Computed values

When Li2RaGeSe4 (I-42m) (+0.8% (001) biaxial strain) is calculated with r2SCAN, the average volume per atom is 27.1 Å^3/atom. When InGa2N2As (Imm2) is calculated with MACE-MPA-0 (machine-learned potential) (remark: doubtful: it relaxed to a cell whose proportions differ from the given one's by over 8%), the average volume per atom is 16.4 Å^3/atom. We ran HSE06 on Si7C (Pmm2) and found that its average volume per atom is 17.2 Å^3/atom. We ran PBEsol on NaSc2BiO6 (R3) (under 4 GPa pressure) and found that its average volume per atom is 12.3 Å^3/atom. When TaNb5N6 (P-6) is calculated with r2SCAN, the average volume per atom is 11.4 Å^3/atom. When Au4Ag2ZnCd (I4/mmm) (+1% uniaxial strain along [110]) is calculated with HSE03, the average volume per atom is 17.6 Å^3/atom. We ran PET-OMat-S (machine-learned potential) on Ti3InB (Pm-3m) and found that its average volume per atom is 16.3 Å^3/atom. We ran MACE-MPA-0 (machine-learned potential) on ordered Ge0.75Si0.25 (R3m) (-1% (0001) biaxial strain) and found that its average volume per atom is 22.2 Å^3/atom.